DD-PBE0 on HSE06 geometries gives the (Y_Hf + C_O) complex in ZrHfO4 (space group Pc, #7) (polar orthorhombic phase, Hf and Zr in alternate (001) planes, charge 0, spin 1/2, on the O site with 2 Hf and 2 Zr at a mean 2.19 Å, about C1 symmetry, nucleus: Zr with 7 O at 1.99 to 2.28 Å, 4.54 Å from the atom with the most spin) (remark: this charge is never the stable one; the isotropic part lacks core polarization) an axial ⁹¹Zr hyperfine coupling b (A∥ = a + 2b) of -0.98 MHz.
B3LYP-D4/C-PCM predicts that the third intermediate in the aqueous cleavage of the Si-N bond of Si(OSiH3)(NH2)2-NHSiH3 (a cluster model of silicon oxynitride) by H3PO4 with H3O⁺ (3 further explicit waters, etchant at 1 mol/L, its parts already together, associative path; at this point: adduct) has a Si-N distance (bond to the leaving group) of 1.773 Å.
CCSD(T)//ωB97X-D3(BJ) gives the gas-phase dissociation InCl2(NEtMe) → InCl2 + NEtMe (remark: not checked against measurements) a bond dissociation energy at 0 K of 2.49 eV.
r²SCAN gives an In atom (with a share of the trapped electrons; neighbours O at 2.09, 2.17, 2.28 and 2.35 Å; nearest metal In at 2.76 Å; 1.84 Å from the defect) at an O vacancy with one H 2.4 Å away (charge -1; as H on metal; the missing O was bonded to 2 In, 1 Ga and 1 Zn; the metals nearest to the vacant site are In at 1.5 Å, In at 1.8 Å, Zn at 2.6 Å, Ga at 2.9 Å and Zn at 3.7 Å) in amorphous In-Ga-Zn-O (In:Ga:Zn = 5:1:3) (remark: a learned potential made the glass; it may ionize in a larger cell; metals trap two of the electrons, and in HSE06 such forms are almost never as stable as charge +1) a gain of s electrons in the atom's sphere (relative to the same atom without the defect) of 0.12.
rev-vdW-DF2 gives the elementary step CH3OH(ad) → CH2OH(ad) + H(ad) on acac-modified Ir(211) (ligand density 1.6 nm⁻²) (1.82 nm² cell, acac: acetylacetonate) (remark: the layer has a lower arrangement that the search missed; the layer rearranges into a higher form than its reference, and a lower one may exist; the search may have missed a lower arrangement of the layer) a C-H distance in the transition state (breaking bond) of 1.39 Å, a magnitude of the transition state's imaginary frequency (rigid slab) of 741 cm-1, a net Bader charge on the adsorbate in the transition state of 0.09 e and a zero-point correction to the forward barrier of -0.15 eV.
r²SCAN+rVV10 on rescaled rev-vdW-DF2 geometries gives O at a subsurface interstitial site of Al-terminated RuAl(100) (9.8 O/nm² adlayer (7 per cell), weakest-bound atom placed in its most stable position 2.15 to 4.3 Å beneath the surface, all others adsorbed) (remark: the same calculation in rev-vdW-DF2 missed its lab check on pure metals; the layer reconstructs the surface, and other reconstructions may be lower) an energy relative to O on the surface of 2.68 eV.
LDA predicts that a (001) superlattice of anatase TiO2 and SnO2 (5 and 1 cation planes in turn, stress-free, space group I-4m2, the ideal anatase cell's axes a ≤ b) (remark: the same calculation in PBEsol on the r2SCAN+rVV10 structure missed its lab check) has an optical permittivity along a of 6.37, an optical permittivity along b of 6.37 and an optical permittivity along c of 5.80.
HSE predicts that an O vacancy near the interface between amorphous Al2O3 and bixbyite In2O3(001), Al2O3 on top (4.0 Å from interface 1 in a-Al2O3, coordinated by 3 Al) (remark: one site in one model; one charge is only metastable; includes a wider rearrangement of the stack; not converged with the cell's size; a lower structure may be missing; this method missed its lab check) has a transition level above valence band of bixbyite In2O3 (+2/+1) of 4.23 eV, a transition level below conduction band of bixbyite In2O3 (+2/+1) of -1.63 eV, a transition level above valence band of amorphous Al2O3 (+2/+1) of 4.24 eV, a transition level below conduction band of amorphous Al2O3 (+2/+1) of 1.19 eV, a transition level above valence band of bixbyite In2O3 (+2/0) of 3.65 eV and a transition level below conduction band of bixbyite In2O3 (+2/0) of -1.04 eV.
GGA-PBEsol predicts that the band of the antisymmetric Hf-O stretch of O bonded to three Hf and Mo (mixed with the Hf-O stretch of O bonded to Hf and Mo; Mo-O stretch of O bonded to three Hf and Mo; one mode per cell) at the reacting site after the step O-H* + MoO2Cl2 → O-MoO2Cl* + HCl on hydroxylated monoclinic HfO2(-111), with 2.3 terminal OH and 2.3 bridging OH per nm² (1.3 nm² cell) (remark: such values missed their lab check in r2SCAN+rVV10; the product may have lower forms; less sure, as it couples to atoms that were held) has a harmonic wavenumber of 526 cm-1.
r²SCAN predicts that an excess boron atom in a-Ta4N5 (in one cell, at the most stable site, with nearby atoms N 1.44, N 1.44, N 1.47, Ta 2.55, Ta 2.56, Ta 2.77, Ta 2.85, Ta 3.01 Å away) (remark: a most stable site has a host atom moved to another place, and a lower one may have been missed; a learned potential made the glass) has a Bader charge of B of 2.20 e, a rough partial volume of B of 1.1 Å³ and a largest displacement of a host atom (one of Ta) of 1.99 Å.
RPBE//rev-vdW-DF2 gives the SiClN(C(CH3)(NCH3))(CH3) fragment on Co–Si-terminated CoSi2 (110) (remark: the same calculation in rev-vdW-DF2 missed its lab check) a formation energy (against CH4(g), NH3(g), SiH4(g), HCl(g) and H2(g)) of 4.21 eV.
LDA predicts that polar orthorhombic (Pca21) Hf0.5Zr0.5O2 with Ba on 3.12% of the cation sites and compensating vacancies on 1.56% of the O sites (clamped to the polar phase's (001) plane at +1% biaxial strain, in its own lowest orientation, one quasi-random Zr16Hf15BaO63 cell) (remark: not checked against measurements) has a shortest edge of the pseudocubic cell of 4.975 Å, a middle edge of the pseudocubic cell of 5.049 Å and a longest edge of the pseudocubic cell of 5.269 Å.
r²SCAN+rVV10 predicts that polar orthorhombic (Pca21) Hf0.25Zr0.75O2 with La on 6.25% of the cation sites and compensating vacancies on 1.56% of the O sites (0 GPa, one Zr23Hf7La2O63 quasirandom supercell, spatially uniform +P to −P switching, cross-plane oxygen motion through Pbcm) has a mean travel of the anions relative to the cations of 0.698 Å and an effective charge of an anion over its travel of -2.03 e.
r²SCAN+rVV10 predicts that (Bi, Sc) co-substituted perovskite SrTiO3 (1 Bi on Sr sites and 1 Sc on Ti sites per 8 formula units) (one quasi-random cell, stress-free, space group R3) (remark: not checked against measurements) has a share of O in the valence band edge of 0.97, a share of Ti in the conduction band edge of 0.90 and a share of O in the conduction band edge of 0.08.
HISS gives the (Va_C + S_C) complex in diamond (C) (net magnetization 1 μB (q = -1), 0 μB (q = -2)) (remark: such values missed their lab check) a relaxation energy (charge -1, from the geometry of charge -2) of 0.24 eV, a Huang Rhys factor (charge -1, from the geometry of charge -2) of 3.7, an effective phonon energy (charge -1, along the -1/-2 configuration coordinate) of 63 meV, a relaxation energy (charge -2, from the geometry of charge -1) of 0.20 eV, a Huang Rhys factor (charge -2, from the geometry of charge -1) of 3.6 and an effective phonon energy (charge -2, along the -1/-2 configuration coordinate) of 57 meV.
rev-vdW-DF2 predicts that the elementary reaction MoCl5(ads) + SiI3(ads) → MoCl4(ads) + SiClI3(ads) on Si-terminated hex-MoSi2(10-11) (remark: this method missed its lab check; the surface itself rearranges; an adsorbate has partly split; the path may rise further; a much lower path may exist; only an estimate, as no saddle converged) has an activation barrier from the separately adsorbed reactants of 1.75 eV.
DD-r²SCAN predicts that C_O in monoclinic ZrO2 (at the O site with 3 Zr neighbors (average distance 2.09 Å), spin moment 0 μB in the +6 charge state and 1 μB in the +5 charge state) (remark: it has rearranged away from the named sites; one charge is never the lowest (negative U); an unsure charge correction; such barriers missed their lab check, and real ones can be far lower) has a Marcus capture barrier (electron capture at charge +6) of 0.08 eV.
r²SCAN gives diffusion of the pair of substitutional S and a vacancy on Cu sites along the (101)[010] symmetric tilt grain boundary in θ-CuAl2 (remark: not checked against measurements; the defect's lowest form includes an antisite, and might come apart; a lower structure of the clean boundary exists) a segregation energy from the same defect in bulk CuAl2 (negative if bound) of -0.90 eV.
HSE gives the (Mg_Al + Ge_Al) complex in wurtzite AlN (space group P6_3mc, #186) (charge -1, spin 1/2, about C1 symmetry, nucleus: N with 3 Al at 1.87 to 1.89 Å and 1 Ge at 2.00 Å, 2.0 Å from the atom with the most spin) (remark: this charge is never the stable one) a net p spin on the atom (in its PAW sphere) of 0.070 electrons.
r²SCAN predicts that an O atom (bonded to 1 In, 1 Ga and 2 Zn; 2.59 Å from the defect) at an O vacancy with one H 3.2 Å away (charge -1; as H on metal; the missing O was bonded to 1 In, 1 Ga and 1 Zn; the metals nearest to the vacant site are In at 1.7 Å, In at 2.0 Å, In at 2.3 Å, Zn at 2.3 Å and Zn at 3.7 Å) in amorphous In-Ga-Zn oxide (In:Ga:Zn = 5:1:6) (remark: not checked against measurements; a learned potential made the glass; the structure isn't a minimum in HSE06; metals trap two of the electrons, and in HSE06 such forms are almost never as stable as charge +1; without the cell's charged background, about 0.2 eV higher per unit of positive charge; with the core hole its sign may differ) has an initial-state O 1s binding-energy shift (relative to its element's mean in the defect-free film) of 0.32 eV and an initial-state O 1s binding-energy shift (relative to the same atom without the defect) of 0.08 eV.
B3LYP-D4/C-PCM gives the intermediate in the aqueous oxidation of the Si-Si bond of SiH(SiH3)(OH)-SiH3 (a cluster model of silicon) by H2O2 with NH3 (3 further explicit waters, etchant at 1 mol/L, its parts already together, multistep oxidation; at this point: adduct) a Si-Si distance (bond to the leaving group) of 2.378 Å.
rev-vdW-DF2 on r²SCAN+rVV10 geometries gives the reaction Ge-O + HBr → Ge-Br + H-O of one molecule with one Ge-O bond in a-GeO2 (bond with min. ETS among those tested) (remark: barely checked against measurements; a learned potential made the glass; probably about 0.2 eV too low, to judge by coupled cluster on molecules; the attacked bond doesn't fully break; a higher saddle may lie on the way) an activation barrier (from the molecule's lowest state beside the bond) of 0.15 eV.
r²SCAN+rVV10 predicts that a single Co adatom on Pt(111) with a quarter monolayer of I (remark: not checked against measurements; the adatom is metastable, as it's lower once it enters or rearranges the surface; it may sink or react before it hops; the slab's magnetism may be an artefact; the added element's arrangement is assumed) has a hopping diffusion barrier in the easiest direction of 0.527 eV.
r²SCAN on HSE06 geometries gives Ir_Al in α-Al2O3 (charge +1, spin 1/2, about C3 symmetry, nucleus: O with 3 Al at 1.88 to 2.07 Å and 1 Ir at 1.99 Å, 1.99 Å from the atom with the most spin, mean of 3 alike) a quadrupole coupling eQVzz/h of ¹⁷O of -4.08 MHz and a net spin on the atom (in its Voronoi cell) of 0.034 electrons.
r²SCAN gives TaC (space group Fm-3m, #225) (sheared along [11-2] on (111), cell otherwise free to relax) (remark: past the first instability in r2SCAN) a shortest Ta-C distance (among the unstrained crystal's neighbours, at the highest stress) of 1.99 Å and a longest Ta-C distance (among the unstrained crystal's neighbours, at the highest stress) of 2.64 Å.
DD-PBE0 on HSE06 geometries gives the (Fe_Ga + Ca_Ga) complex in hexagonal GaN (charge +1, spin 5/2, about Cs symmetry, nucleus: Fe with 4 N at 1.83 to 1.94 Å, part of the defect and with the most spin) (remark: transition-metal guests' couplings missed their lab check; the ground state is unsure; the orbital term is left out, and may be large) an isotropic ⁵⁷Fe hyperfine coupling a of -10.6 MHz and an axial ⁵⁷Fe hyperfine coupling b (A∥ = a + 2b) of -1.29 MHz.
HISS predicts that Zn_Al near the a-Al2O3/a-InGaZnO4 interface (0.4 Å from interface 2 in a-Al2O3, coordinated by 4 O) (remark: one site in one model; shallow levels aren't counted) has a stable charge with the Fermi level at the VBM of amorphous InGaZnO4 of 1 e and a stable charge with the Fermi level at the CBM of amorphous InGaZnO4 of -1 e.
HSE predicts that the (N_O + Ag_Zn) complex in B4 ZnO (charge -1, spin 1/2, about C3v symmetry, nucleus: Ag with 1 N at 2.14 Å and 3 O at 2.25 to 2.26 Å, part of the defect, 2.14 Å from the atom with the most spin) (remark: transition-metal guests' couplings missed their lab check; the orbital term is left out, and may be large) has an isotropic ¹⁰⁷Ag hyperfine coupling a of -26.8 MHz and an axial ¹⁰⁷Ag hyperfine coupling b (A∥ = a + 2b) of -26.2 MHz.
r²SCAN+rVV10//PBE0-D3(BJ) predicts that the gas-phase reaction CH2CCHCHCHCCH → CHCCHCCHCCH + H2 (remark: not checked against measurements) has a reaction enthalpy at 298 K of 219.5 kJ/mol.
PBEsol ΔSCF on HSE06+D3(BJ) geometries gives an O atom (bonded to 3 Hf at 2.02 to 2.25 Å; 1.9 Å from the defect's centre; 4.9 Å into the amorphous HfO2 from the interface) at an O vacancy (charge +2; 5.1 Å into the amorphous HfO2 from the interface) in a stack of single-layer MoS2 with an amorphous HfO2 overlayer (remark: atoms' shifts narrowly missed their lab check; one small model of the interface; includes a wider rearrangement of the stack) a core-level O 1s binding-energy shift (relative to the mean line inside the amorphous HfO2 without the defect) of 0.81 eV, an initial-state part of the O 1s shift (relative to the mean line inside the amorphous HfO2 without the defect) of 0.84 eV and a final-state (screening) part of the O 1s shift (relative to the mean line inside the amorphous HfO2 without the defect) of -0.03 eV.
RPBE on rescaled rev-vdW-DF2 geometries gives the Mo(100) slab with a single Pd-for-Mo substitution at 1.4 Å depth (remark: the same calculation in rev-vdW-DF2 missed its lab check on pure metals) a substitution energy (Pd taken from solid Pd, Mo returned to solid Mo) of 0.65 eV and a segregation energy (from the like site 4.6 Å deep, negative if this site is favored) of -0.19 eV.
HSE06 on r²SCAN geometries gives an extra Sn atom in porous organosilicate glass (SiCOH) with two methyl groups to three Si (mean over cells' lowest sites) (remark: not checked against measurements; the glass is a bond-switching model) a transition level above valence band (+2/+1) of 2.26 eV and a transition level above valence band (+1/0) of 3.65 eV.